Computed values

rev-vdW-DF2//r2SCAN+rVV10 gives the reaction Ru(tmm)(CO)3 → Ru(tmm)(CO)2* + CO* (Ru(tmm)(CO)3 = tricarbonyl(trimethylenemethane)ruthenium) at a full inhibitor layer of iodoethane (bound by EtI → C2H5* + I*; 1.7 per nm²) on pristine TiN(100) (slab cell with a surface area of 1.78 nm²) (remark: not checked against measurements; an unconfirmed saddle; its electronic state is in doubt) an activation energy E_a referenced to the adsorbed state of 1.10 eV.
r2SCAN+rVV10 predicts that the reaction O-[C3H9Si]* + MoO2Cl2 → O-MoOCl2(O[C3H9Si])* at a full inhibitor layer of (dimethylamino)trimethylsilane (bound by SiMe3(NMe2) + H* → SiC3H9* + C2H7N; 3.1 per nm²), less one molecule per cell, on hydroxylated m-HfO2(-111) (2.3 terminal OH/nm², 2.3 bridging OH/nm²) (slab cell with a surface area of 1.31 nm²) (remark: not checked against measurements; a higher saddle may lie on the way; the reference layer relaxed to a lower form) has a TS energy relative to separated reactants of -1.28 eV and an activation energy E_a referenced to the adsorbed state of 0.82 eV.
r2SCAN+rVV10 predicts that tricarbonyl(trimethylenemethane)ruthenium adsorbed on a full inhibitor layer of butyl(dimethylamino)dimethylsilane (bound by SiMe2(nBu)(NMe2) → SiC8H20N* + ½ H2; 1.3 per nm²) on bare Cu(111) (1.48 nm² cell) has a shortest adsorbate–surface H–Cu distance (H of the adsorbate, Cu of the surface) of 2.85 Å, a height of the precursor Ru atom above the topmost heavy atom of the undisturbed layer of 0.9 Å and a net charge of the adsorbed molecule by Bader charge analysis of -0.05 e.
transition-state theory on rev-vdW-DF2//r2SCAN+rVV10 gives the reaction Ru(tmm)(CO)3 → C7H5O3Ru* + H* (by C-H scission; Ru(tmm)(CO)3 = tricarbonyl(trimethylenemethane)ruthenium) at a full inhibitor layer of FC6H4NH2 (bound by FC6H4NH2 → C6H5NF* + ½ H2; 2.5 per nm²) on Ru (0001), bare (1.57 nm² supercell, gas pressure 10 Pa) (remark: not checked against measurements; assumes that the H is carried off; from a constrained structure, not a true saddle; the top may be a constrained point on the way into the layer; with estimated vibrations) a log10 of the site-normalised net rate (s⁻¹) at 150 °C, parallel reactions not considered of -13.4, a log10 of the site-normalised net rate (s⁻¹) at 250 °C, parallel reactions not considered of -11.1 and a log10 of the site-normalised net rate (s⁻¹) at 350 °C, parallel reactions not considered of -9.5.